Computed values

At the PBEsol (partly with r²SCAN force constants) + T-matrix and Boltzmann transport level, an Y dopant on a Si site in 4H-SiC [P6_3mc] (polytype 4H, cubic (k) Si site, charge state -1, direction-averaged, carrier scattering of phonons omitted) (remark: the same calculation in r2SCAN missed its lab check on dopants that give free carriers; the defect's scattering is probably a little low; from a small supercell, whose images affect the defect strongly) shows a defect density required to reduce the lattice thermal conductivity by 10% at room temperature of 1e+18 per cm³ and a defect density required to reduce the lattice thermal conductivity by 50% at room temperature of 3.7e+19 per cm³.